Simulation summary

| formula | case | method | ²⁷Al quadrupolar coupling constant [MHz] | Voronoi atomic spin population ρ [electrons] |
|---|---|---|---|---|
| aluminium nitride | Al-site Fe, charge +1, spin 2, about C3v symmetry, nucleus: Al with 4 N at 1.89 Å, 5.01 Å from the atom with the most spin | DD-PBE0 on HSE06 geometries | 0.36 | 0.002 |